First-principles data

| crystal | case | theory | remark | quadrupolar coupling constant of ⁹¹Zr [MHz] |
|---|---|---|---|---|
| m-zirconium(IV) oxide | substitutional Pd on the Zr site (PdZr), charge -3, spin 1/2, about C1 symmetry, nucleus: Zr with 7 O at 2.06 to 2.32 Å, 2.93 Å from the atom with the most spin | PBEsol on HSE06 geometries | not checked against measurements | 17.6 |